{"formula": "Ti14V8SiCH3Se42", "sg": "P3, trigonal", "xc": "r²SCAN+rVV10", "remark": "the magnetic order is undecided", "largest atom-resolved magnetic moment [Bohr magnetons]": 1.95, "volume magnetization μ_0M [T]": 0.10, "unsigned degree of spin polarisation at E_F [%]": 24, "energy by which FM order is favored over the best competing order [meV per magnetic atom]": 0.0}
{"formula": "NbFe2Ni8Ga5", "sg": "P4/mmm", "xc": "DFT-r2SCAN", "largest atom-resolved magnetic moment [Bohr magnetons]": 3.12, "volume magnetization μ_0M [T]": 0.00, "unsigned degree of spin polarisation at E_F [%]": 0.00, "energy by which FM order is favored over the best competing order [meV per magnetic atom]": -37}
{"formula": "BaLaMgO6Ru", "sg": "I-4, tetragonal", "xc": "DFT-r2SCAN", "largest atom-resolved magnetic moment [Bohr magnetons]": 1.54, "volume magnetization μ_0M [T]": 0.00, "energy by which FM order is favored over the best competing order [meV per magnetic atom]": -32}
{"formula": "aluminum vanadium oxide (Al3VO6)", "sg": "P2, monoclinic", "xc": "DFT-r2SCAN", "largest atom-resolved magnetic moment [Bohr magnetons]": 1.47, "volume magnetization μ_0M [T]": 0.00, "energy by which FM order is favored over the best competing order [meV per magnetic atom]": -3}